Simulation summary

With harmonic transition-state theory on rev-vdW-DF2, we obtain for the reaction Rh(EtCp)(cod)* → Rh(cod)* + (EtCp)* on Rh(111) precovered with 5.7 CO per nm² (1.57 nm² cell, cod: 1,5-cyclooctadiene) (remark: this method missed its lab check on clean surfaces' barriers; the saddle is mainly another motion than the bond's breaking; may be too fast, as any rise to the separated fragments isn't counted) a log10 of the forward rate constant in s⁻¹ (200 °C) of 9.2, a log10 of the forward rate constant in s⁻¹ (300 °C) of 9.8 and a log10 of the forward rate constant in s⁻¹ (400 °C) of 10.2.
With harmonic transition-state theory on rev-vdW-DF2, we obtain for the reaction Ru(C2H5)Cp(CO)2* → Ru(C2H4)Cp(CO)2* + H* on Ru(0001) precovered with 7.5 NH per nm² (1.59 nm² cell) (remark: this method missed its lab check on clean surfaces' barriers; the layer has a lower arrangement that the search missed; may be too fast, as any rise to the separated fragments isn't counted) a log10 of the forward rate constant in s⁻¹ (200 °C) of 1.3, a log10 of the forward rate constant in s⁻¹ (300 °C) of 3.1 and a log10 of the forward rate constant in s⁻¹ (400 °C) of 4.5.